First-principles data

compound	space group	functional	remark	result
PdCoSi4	P4/mmm	SevenNet-l3i5 (machine-learned potential)	doubtful: it relaxed to a cell whose proportions differ from the given one's by over 8%	G_VRH 30.61 GPa; VRH Young's modulus 85.92 GPa; c11 187.9 GPa; c12 119.1 GPa; c13 133.9 GPa; c33 187.6 GPa
SiGe	R-3m	LDA	-	G_VRH 54.73 GPa; VRH Young's modulus 134.1 GPa; c11 161.5 GPa; c12 46.54 GPa; c13 35.83 GPa
Ga4Al2SbAs5	P3m1	GFN1-xTB (tight binding)	-	G_VRH 19.21 GPa; VRH Young's modulus 52.00 GPa; c11 82.56 GPa; c12 59.35 GPa; c13 31.75 GPa; c33 122.2 GPa
MgZnO2	R-3m	rigid-ion Morse (force field)	-	G_VRH 106.7 GPa; VRH Young's modulus 267.1 GPa; energy per atom referenced to the R3m structure -117.8 meV per atom
YBr	P-3m1	rVV10	doubtful: the cell is unstable against strain in DFT	G_VRH 9.75 GPa; VRH Young's modulus 26.32 GPa; c11 54.57 GPa; c12 33.02 GPa; c13 12.12 GPa; c33 45.80 GPa
Ga8P3As3Sb2	Pm	GFN1-xTB (tight binding)	-	G_VRH 29.42 GPa; VRH Young's modulus 75.99 GPa; Poisson's ratio (Voigt–Reuss–Hill average) 0.292; H_V (empirical estimate) 4.442 GPa; aggregate compressional wave velocity V_P 4.601 km s⁻¹; S-wave velocity of the polycrystalline material 2.495 km s⁻¹
InAlPAs	Pmm2	PET-MAD-S 1.6 (machine-learned potential)	-	G_VRH 34.44 GPa; VRH Young's modulus 88.23 GPa; Poisson's ratio (Voigt–Reuss–Hill average) 0.281; H_V (empirical estimate) 5.200 GPa; aggregate compressional wave velocity V_P 5.160 km s⁻¹; S-wave velocity of the polycrystalline material 2.848 km s⁻¹
Sn3Ge2Si	P3m1	PET-OMat-S (machine-learned potential)	-	G_VRH 25.40 GPa; VRH Young's modulus 64.18 GPa; c11 80.48 GPa; c12 26.87 GPa; c13 25.05 GPa; c33 92.36 GPa